First-principles data

MoSnSSe3 (space group P3m1) by PBEsol+DMFT → largest lasting moment of a d shell in the paramagnet 0.045 μB, largest instantaneous moment of a d shell 1.805 μB, mass enhancement of the quasiparticles 1.018
BaN2Ti (space group No. 129) by PBEsol+DMFT → largest lasting moment of a d shell in the paramagnet 0.022 μB, largest instantaneous moment of a d shell 1.383 μB
AlMo2Ru (space group No. 71) by PBEsol+DMFT → largest lasting moment of a d shell in the paramagnet 0.068 μB, largest instantaneous moment of a d shell 1.748 μB, mass enhancement of the quasiparticles 1.119
CoFeNi2 (space group No. 123), (001) in-plane biaxial strain of -1% by PBEsol+DMFT → largest lasting moment of a d shell in the paramagnet 2.346 μB, largest instantaneous moment of a d shell 2.642 μB
PtRhTa (space group No. 194), using the TaRhCo cell parameters by PBEsol+DMFT → largest lasting moment of a d shell in the paramagnet 0.075 μB, largest instantaneous moment of a d shell 1.223 μB, mass enhancement of the quasiparticles 1.075
PdRuSi2Zr (space group No. 119) by PBEsol+DMFT → largest lasting moment of a d shell in the paramagnet 0.080 μB, largest instantaneous moment of a d shell 1.420 μB, mass enhancement of the quasiparticles 1.056
NiSi2 (space group No. 123) by PBEsol+DMFT → largest lasting moment of a d shell in the paramagnet 0.042 μB, largest instantaneous moment of a d shell 0.953 μB, mass enhancement of the quasiparticles 1.064
Au5Ti (space group No. 65), 15 GPa by PBEsol+DMFT → largest lasting moment of a d shell in the paramagnet 0.594 μB, largest instantaneous moment of a d shell 1.714 μB, mass enhancement of the quasiparticles 1.424
L12 Pd3Pt by PBEsol+DMFT → largest lasting moment of a d shell in the paramagnet 0.091 μB, largest instantaneous moment of a d shell 0.743 μB, mass enhancement of the quasiparticles 1.119
Nb3Se (space group No. 223) by PBEsol+DMFT → largest lasting moment of a d shell in the paramagnet 0.068 μB, largest instantaneous moment of a d shell 1.720 μB, mass enhancement of the quasiparticles 1.083
B4TaV (space group No. 191) by PBEsol+DMFT → largest lasting moment of a d shell in the paramagnet 0.229 μB, largest instantaneous moment of a d shell 1.796 μB, mass enhancement of the quasiparticles 1.174
AlTaV (space group No. 74) by PBEsol+DMFT → largest lasting moment of a d shell in the paramagnet 0.243 μB, largest instantaneous moment of a d shell 1.881 μB, mass enhancement of the quasiparticles 1.161
O2Ti (space group No. 227) by PBEsol+DMFT → largest lasting moment of a d shell in the paramagnet 0.025 μB, largest instantaneous moment of a d shell 1.192 μB
Ge3SiTi2 (space group No. 38) by PBEsol+DMFT → largest lasting moment of a d shell in the paramagnet 0.200 μB, largest instantaneous moment of a d shell 1.648 μB, mass enhancement of the quasiparticles 1.143
GaSb3Ti2 (space group No. 115) by PBEsol+DMFT → largest lasting moment of a d shell in the paramagnet 0.149 μB, largest instantaneous moment of a d shell 1.657 μB, mass enhancement of the quasiparticles 1.141
H6LaNaRu (space group No. 216), under +2.25% shear between [001] and [110] by PBEsol+DMFT → largest lasting moment of a d shell in the paramagnet 0.000 μB, largest instantaneous moment of a d shell 1.287 μB
Ag3LiS3SeTi (space group No. 160) by PBEsol+DMFT → largest lasting moment of a d shell in the paramagnet 0.000 μB, largest instantaneous moment of a d shell 1.515 μB
KRhS2 (space group P-3m1) by PBEsol+DMFT → largest lasting moment of a d shell in the paramagnet 0.036 μB, largest instantaneous moment of a d shell 1.161 μB
Cr5Mo (space group No. 12) by PBEsol+DMFT → largest lasting moment of a d shell in the paramagnet 0.163 μB, largest instantaneous moment of a d shell 1.968 μB, mass enhancement of the quasiparticles 1.236
Co4Ni (space group Immm) by PBEsol+DMFT → largest lasting moment of a d shell in the paramagnet 0.910 μB, largest instantaneous moment of a d shell 1.652 μB, mass enhancement of the quasiparticles 2.378
full-Heusler Co2SiTi by PBEsol+DMFT → largest lasting moment of a d shell in the paramagnet 0.458 μB, largest instantaneous moment of a d shell 1.423 μB, mass enhancement of the quasiparticles 1.812
CdHf4Rh (space group No. 123) by PBEsol+DMFT → largest lasting moment of a d shell in the paramagnet 0.061 μB, largest instantaneous moment of a d shell 1.223 μB, mass enhancement of the quasiparticles 1.022
HfNiRhZn (space group No. 119) by PBEsol+DMFT → largest lasting moment of a d shell in the paramagnet 0.031 μB, largest instantaneous moment of a d shell 1.158 μB, mass enhancement of the quasiparticles 1.087
CGaV2 MAX phase by PBEsol+DMFT → largest lasting moment of a d shell in the paramagnet 0.139 μB, largest instantaneous moment of a d shell 1.795 μB, mass enhancement of the quasiparticles 1.212